First-principles data

Q: What does DFT-r2SCAN give for BiMnO3 (R3c)?
A: The formation energy is -1.7 eV per atom.

Task: estimate the r2SCAN+D4 result for Hg3Sb2F12 (C2).
Answer: formation energy -2.1 eV per atom

Task: estimate the DFT-r2SCAN result for rhombohedral BiNbS2 (R3m, no. 160).
Answer: volume 22 Å³ per atom

Task: estimate the isotropic Eliashberg theory in r2SCAN result for hexagonal PbNbS2 (P-6m2, no. 187).
Answer: superconducting temperature by isotropic Eliashberg theory in r2SCAN 0.0 K